Computed values

Sc2GeSb2Te7 (P-3m1), Se substituting for Te (next to 3 Sc), 1 in 21 by hybrid DFT (HSE06) (remark: doubtful: it includes the strain energy of another functional's geometry) => substitution energy -0.72 eV